DFT results

Formula & Space group & Functional & Modulus of rigidity (Hill average) [GPa] & Young's modulus (Voigt–Reuss–Hill average) [GPa] & max. Γ phonon freq. (computed cell) [cm^-1] & Mixing energy relative to GaSe and GaTe in the R3m structure [meV per atom] & Polycrystalline Poisson's ratio ν (Hill average) \\
\hline
ordered GaTe$_{0.5}$Se$_{0.5}$ & Pm & PET-OMAD-S+D3(BJ) (machine-learned potential) & 20.56 & 51.61 & 295.4 & 14.23 & 0.255 \\